DFT results

Calculations on KPdScCl6 in P312 with DFT-HSE06 yield a calculated smallest direct gap of 2.71 eV.
Calculations on ScCuSe2 in C2/m with DFT-HSE06 yield a calculated smallest direct gap of 1.61 eV and a calculated electronic band gap Eg with SOC included of 1.48 eV.
With DFT-HSE06, we obtain for Rb2PoTe3O12 in R-3m a calculated smallest direct gap of 3.23 eV, a calculated electronic band gap Eg with SOC included of 3.02 eV and a calculated direct gap Eg,dir with spin-orbit coupling included of 3.13 eV.
Calculations on C30H8F10N4 in P-1 with DFT-HSE06 yield a calculated smallest direct gap of 1.81 eV and a calculated electronic band gap Eg with SOC included of 1.80 eV.
With r²SCAN+rVV10, we obtain for C10H4N4S2 in P2_1/c a calculated smallest direct gap of 2.20 eV.
With DFT-HSE06, we obtain for C15H19NO2 in P-1 a calculated smallest direct gap of 5.74 eV and a calculated electronic band gap Eg with SOC included of 5.74 eV.
With DFT-HSE06, we obtain for RuMg2Na3O6 in C2/m a calculated smallest direct gap of 2.98 eV.
With DFT-HSE06, we obtain for NaEuTlSn in F-43m a calculated smallest direct gap of 0.33 eV.
With DFT-r2SCAN, we obtain for Cu2Cs2F7 in C2/m a calculated smallest direct gap of 0.71 eV.
With DFT-HSE06, we obtain for VCoSe3 in Ama2 a calculated smallest direct gap of 0.96 eV.
Calculations on DyGdBr6 in C2 with DFT-HSE06 (remark: 4f levels left out) yield a calculated smallest direct gap of 4.73 eV.
Calculations on C16H8F6O6S2 in P-1 with DFT-HSE06 yield a calculated smallest direct gap of 2.53 eV and a calculated electronic band gap Eg with SOC included of 2.53 eV.
With r²SCAN+rVV10, we obtain for TlCsBr2 in R-3m a calculated smallest direct gap of 3.70 eV and a calculated electronic band gap Eg with SOC included of 3.28 eV.
Calculations on Ca2MgV2O8·2H2O in P-1 with DFT-HSE06 yield a calculated smallest direct gap of 5.51 eV and a calculated electronic band gap Eg with SOC included of 5.35 eV.
Calculations on α-Na2Si2O5 with DFT-HSE06 yield a calculated smallest direct gap of 6.45 eV and a calculated electronic band gap Eg with SOC included of 6.32 eV.
With DFT-HSE06, we obtain for AgCoF5 in C2/c a calculated smallest direct gap of 2.91 eV.